Calculated properties

the gas-phase reaction Ge(SiMe3)4 → Ge(SiMe3)3 + SiMe3 / a collision-limit estimate on ωB97M(2)//PBE0-D3(BJ) (remark: not checked against measurements) / upper-limit estimate of log10(k∞ / s⁻¹) at T = 200 °C -13.4 / upper-limit estimate of log10(k∞ / s⁻¹) at T = 300 °C -7.3 / upper-limit estimate of log10(k∞ / s⁻¹) at T = 400 °C -3.0
the gas-phase reaction GeCl2(OH2) → GeCl2 + H2O / a collision-limit estimate on PBE0-D3(BJ) (remark: not checked against measurements) / upper-limit estimate of log10(k∞ / s⁻¹) at T = 200 °C 10.8 / upper-limit estimate of log10(k∞ / s⁻¹) at T = 300 °C 11.8 / upper-limit estimate of log10(k∞ / s⁻¹) at T = 400 °C 12.5
the gas-phase reaction Hf(NMe2)3(hmds) → Hf(NMe2)3 + hmds, hmds: bis(trimethylsilyl)amido / a collision-limit estimate on ωB97M-V//PBE0-D3(BJ) (remark: not checked against measurements) / upper-limit estimate of log10(k∞ / s⁻¹) at T = 200 °C -32.8 / upper-limit estimate of log10(k∞ / s⁻¹) at T = 300 °C -23.3 / upper-limit estimate of log10(k∞ / s⁻¹) at T = 400 °C -16.7
the gas-phase reaction Li(hfac) → Li + hfac, hfac: hexafluoroacetylacetonato / a collision-limit estimate on ωB97M-V//PBE0-D3(BJ) (remark: not checked against measurements) / upper-limit estimate of log10(k∞ / s⁻¹) at T = 200 °C -41.3 / upper-limit estimate of log10(k∞ / s⁻¹) at T = 300 °C -31.0 / upper-limit estimate of log10(k∞ / s⁻¹) at T = 400 °C -23.8
the gas-phase reaction Se(NEt2)2 → Se(NEt2) + NEt2 / a collision-limit estimate on PBE0-D3(BJ) (remark: not checked against measurements) / upper-limit estimate of log10(k∞ / s⁻¹) at T = 200 °C 2.9 / upper-limit estimate of log10(k∞ / s⁻¹) at T = 300 °C 5.9 / upper-limit estimate of log10(k∞ / s⁻¹) at T = 400 °C 8.0
the gas-phase reaction AlMeCl2 → AlMeCl + Cl / a collision-limit estimate on CCSD(T)//PBE0-D3(BJ) (remark: not checked against measurements) / upper-limit estimate of log10(k∞ / s⁻¹) at T = 200 °C -37.4 / upper-limit estimate of log10(k∞ / s⁻¹) at T = 300 °C -27.9 / upper-limit estimate of log10(k∞ / s⁻¹) at T = 400 °C -21.2
gas-phase reaction ScCl2(NMe2) → ScCl2 + NMe2 / a collision-limit estimate on r2SCAN-D4//PBE0-D3(BJ) (remark: not checked against measurements) / upper-limit estimate of log10(k∞ / s⁻¹) at T = 200 °C -20.5 / upper-limit estimate of log10(k∞ / s⁻¹) at T = 300 °C -13.5 / upper-limit estimate of log10(k∞ / s⁻¹) at T = 400 °C -8.7
gas-phase reaction Mo(nPr)Cl5 → MoCl5 + nPr / a collision-limit estimate on CCSD(T)//PBE0-D3(BJ) (remark: not checked against measurements) / upper-limit estimate of log10(k∞ / s⁻¹) at T = 200 °C 10.6 / upper-limit estimate of log10(k∞ / s⁻¹) at T = 300 °C 12.3
the gas-phase reaction AsFCl2 → AsCl2 + F / a collision-limit estimate on PBE0-D3(BJ) (remark: not checked against measurements) / upper-limit estimate of log10(k∞ / s⁻¹) at T = 200 °C -30.1 / upper-limit estimate of log10(k∞ / s⁻¹) at T = 300 °C -21.9 / upper-limit estimate of log10(k∞ / s⁻¹) at T = 400 °C -16.2
gas-phase reaction GaEt3(OH2) → GaEt3 + H2O / a collision-limit estimate on PBE0-D3(BJ) (remark: not checked against measurements) / upper-limit estimate of log10(k∞ / s⁻¹) at T = 200 °C 12.9
gas-phase reaction In(thd) → In + thd, thd: 2,2,6,6-tetramethyl-3,5-heptanedionato / a collision-limit estimate on r2SCAN-D4//PBE0-D3(BJ) (remark: not checked against measurements; spin-orbit coupling is treated only roughly) / upper-limit estimate of log10(k∞ / s⁻¹) at T = 200 °C -24.2 / upper-limit estimate of log10(k∞ / s⁻¹) at T = 300 °C -16.9 / upper-limit estimate of log10(k∞ / s⁻¹) at T = 400 °C -11.7
gas-phase reaction Pd(MeCp)(allyl) → Pd(MeCp) + allyl / a collision-limit estimate on ωB97M(2)//PBE0-D3(BJ) (remark: not checked against measurements) / upper-limit estimate of log10(k∞ / s⁻¹) at T = 200 °C -15.6 / upper-limit estimate of log10(k∞ / s⁻¹) at T = 300 °C -9.3 / upper-limit estimate of log10(k∞ / s⁻¹) at T = 400 °C -4.9
the gas-phase reaction PH3 → PH2 + H / a collision-limit estimate on PBE0-D3(BJ) (remark: not checked against measurements) / upper-limit estimate of log10(k∞ / s⁻¹) at T = 200 °C -19.9 / upper-limit estimate of log10(k∞ / s⁻¹) at T = 300 °C -13.5 / upper-limit estimate of log10(k∞ / s⁻¹) at T = 400 °C -9.0
gas-phase reaction Ta(NtBu)Br3 → Ta(NtBu)Br2 + Br / a collision-limit estimate on CCSD(T)//PBE0-D3(BJ) (remark: not checked against measurements) / upper-limit estimate of log10(k∞ / s⁻¹) at T = 200 °C -27.6 / upper-limit estimate of log10(k∞ / s⁻¹) at T = 300 °C -19.7 / upper-limit estimate of log10(k∞ / s⁻¹) at T = 400 °C -14.1
the gas-phase reaction [Ga(NH2)3]2 → 2 Ga(NH2)3 / a collision-limit estimate on r2SCAN-D4//PBE0-D3(BJ) (remark: not checked against measurements) / upper-limit estimate of log10(k∞ / s⁻¹) at T = 200 °C 0.5 / upper-limit estimate of log10(k∞ / s⁻¹) at T = 300 °C 3.7 / upper-limit estimate of log10(k∞ / s⁻¹) at T = 400 °C 6.0
gas-phase reaction Pb(OtBu)2 → Pb(OtBu) + OtBu / a collision-limit estimate on PBE0-D3(BJ) (remark: not checked against measurements) / upper-limit estimate of log10(k∞ / s⁻¹) at T = 200 °C -9.2 / upper-limit estimate of log10(k∞ / s⁻¹) at T = 300 °C -4.1 / upper-limit estimate of log10(k∞ / s⁻¹) at T = 400 °C -0.5
gas-phase reaction Sn(tBu)(NMe2)3 → Sn(NMe2)3 + tBu / a collision-limit estimate on PBE0-D3(BJ) (remark: not checked against measurements) / upper-limit estimate of log10(k∞ / s⁻¹) at T = 200 °C -1.1 / upper-limit estimate of log10(k∞ / s⁻¹) at T = 300 °C 2.7 / upper-limit estimate of log10(k∞ / s⁻¹) at T = 400 °C 5.4
gas-phase reaction ScCl3(OH2) → ScCl3 + H2O / a collision-limit estimate on PBE0-D3(BJ) (remark: not checked against measurements) / upper-limit estimate of log10(k∞ / s⁻¹) at T = 200 °C 3.5 / upper-limit estimate of log10(k∞ / s⁻¹) at T = 300 °C 5.7 / upper-limit estimate of log10(k∞ / s⁻¹) at T = 400 °C 7.2
gas-phase reaction [FeCl3]2 → 2 FeCl3 / a collision-limit estimate on r2SCAN-D4//PBE0-D3(BJ) (remark: not checked against measurements; a ground state's spin is unsure) / upper-limit estimate of log10(k∞ / s⁻¹) at T = 200 °C 3.0 / upper-limit estimate of log10(k∞ / s⁻¹) at T = 300 °C 6.0 / upper-limit estimate of log10(k∞ / s⁻¹) at T = 400 °C 8.1
gas-phase reaction Ag(hfac)(py) → Ag(hfac) + pyridine, hfac: hexafluoroacetylacetonato, py: pyridine / a collision-limit estimate on PBE0-D3(BJ) (remark: not checked against measurements) / upper-limit estimate of log10(k∞ / s⁻¹) at T = 200 °C 5.3 / upper-limit estimate of log10(k∞ / s⁻¹) at T = 300 °C 7.6 / upper-limit estimate of log10(k∞ / s⁻¹) at T = 400 °C 9.3
the gas-phase reaction Ti(NMe2)3(NSi2H6) → Ti(NMe2)3 + NSi2H6, NSi2H6: disilylamido / a collision-limit estimate on CCSD(T)//PBE0-D3(BJ) (remark: not checked against measurements) / upper-limit estimate of log10(k∞ / s⁻¹) at T = 200 °C -29.6 / upper-limit estimate of log10(k∞ / s⁻¹) at T = 300 °C -21.0 / upper-limit estimate of log10(k∞ / s⁻¹) at T = 400 °C -15.0
the gas-phase reaction CH3F → CH3 + F / a collision-limit estimate on r2SCAN-D4//PBE0-D3(BJ) (remark: not checked against measurements) / upper-limit estimate of log10(k∞ / s⁻¹) at T = 200 °C -31.7 / upper-limit estimate of log10(k∞ / s⁻¹) at T = 300 °C -23.2 / upper-limit estimate of log10(k∞ / s⁻¹) at T = 400 °C -17.1
the gas-phase reaction MoCl4(thf)2 → MoCl4(thf) + THF, thf: tetrahydrofuran / a collision-limit estimate on ωB97M(2)//PBE0-D3(BJ) (remark: not checked against measurements) / upper-limit estimate of log10(k∞ / s⁻¹) at T = 200 °C 11.9
the gas-phase reaction Co(CO)2(NO)(PH3) → Co(CO)2(NO) + PH3 / a collision-limit estimate on ωB97M-V//PBE0-D3(BJ) (remark: not checked against measurements; the functionals disagree widely; spin-contaminated) / upper-limit estimate of log10(k∞ / s⁻¹) at T = 200 °C 6.6 / upper-limit estimate of log10(k∞ / s⁻¹) at T = 300 °C 8.6 / upper-limit estimate of log10(k∞ / s⁻¹) at T = 400 °C 10.0